r2SCAN+rVV10 predicts that anhydrous copper nitroprusside (CuFeC5N6O) (-1.2% (001) biaxial strain) has an atomic volume of 18.9 Å³/atom.